Simulation summary

AlLuO3 (P2_1/m); MACE-MPA-0 (machine-learned potential); formation energy from the elements -3.51 eV per atom
Au4AgIn (C2/m); PET-OMat-S (machine-learned potential); formation energy from the elements -0.11 eV per atom
BiMo3 (Pm-3n); PET-OMAD-S (machine-learned potential); formation energy from the elements 0.44 eV per atom
Al2NiRh (Cmmm); MACE-MPA-0 (machine-learned potential); formation energy from the elements -0.86 eV per atom
TaCa3O4 (P2/c); WC (remark: doubtful: it includes the strain energy of another functional's geometry); formation energy from the elements -2.70 eV per atom
Ru2TiMg (P4/mmm); HSE06 (remark: doubtful: it includes the strain energy of another functional's geometry); formation energy from the elements -0.46 eV per atom
Ag2CdPbSe2Te2 (Fmm2); HSE06; formation energy from the elements -0.29 eV per atom
Zr3Te2Se (R32); vdW-DF-C09; formation energy from the elements -1.07 eV per atom
HfTiCAs (P6_3mc); PBEsol; formation energy from the elements -0.99 eV per atom
ZnCu6Ni (P4/mmm); optB88-vdW (remark: doubtful: it includes the strain energy of another functional's geometry); formation energy from the elements -0.02 eV per atom
Ca3In2Sn (Cmmm); r2SCAN+rVV10; formation energy from the elements -0.63 eV per atom
La2AuAl7 (P4mm); PBEsol; formation energy from the elements -0.51 eV per atom
ReNbB2 (Amm2); r2SCAN+rVV10; formation energy from the elements -0.52 eV per atom
InRu3Si2 (P4/mmm); PBEsol; formation energy from the elements -0.49 eV per atom
SrCdSbH (P3m1); r2SCAN; formation energy from the elements -0.66 eV per atom
AuBa2O2Cl (R-3m); LDA (remark: doubtful: it includes the strain energy of another functional's geometry); formation energy from the elements -2.21 eV per atom
KAg2SbSe4 (I-42m); rev-vdW-DF2; formation energy from the elements -0.32 eV per atom
SnCd2SSe2 (P3m1); HSE06; formation energy from the elements -0.51 eV per atom
Zn3BeSeTeS2 (Pmm2); r2SCAN; formation energy from the elements -0.82 eV per atom
NbFePbSrO6 (F-43m); WC (remark: not the ground state; doubtful: it includes the strain energy of another functional's geometry); formation energy from the elements -2.12 eV per atom
full-Heusler Mn2TiSi; mBEEF (remark: doubtful); formation energy from the elements -0.36 eV per atom
CuSc4Mg3 (P4/mmm); optB88-vdW (remark: doubtful: it includes the strain energy of another functional's geometry); formation energy from the elements -0.09 eV per atom
VTi5C3N3 (P3m1); HSE06; formation energy from the elements -1.36 eV per atom
NaRbBr2 (P4/nmm); HSE06; formation energy from the elements -1.77 eV per atom